## MgNi₂H₃ (space group Cmce)
r²SCAN results
volume per atom: 7.5 Å³/atom

## Ir₃Rh₂ (space group I4/mmm), Co on the Rh site, substituted fraction x = 1/10
PBEsol results
DOS within ~0.4 eV of EF: 1.117 states/eV per atom
degree of spin polarisation around EF: 0.53 %
maximum local spin moment: 1.342 Bohr magnetons

## ZrCuAl (space group P6̄2m), (101̄0) surface, film thickness 17.0 Å
r2SCAN+D3(BJ)-ATM results
E_vac − EF: 3.55 eV

## ordered In₀.₈Al₀.₂P₀.₈Sb₀.₂ (space group I4̄m2), (100) surface, film thickness 8.4 Å
PBEsol results
calculated band gap: 0.61 eV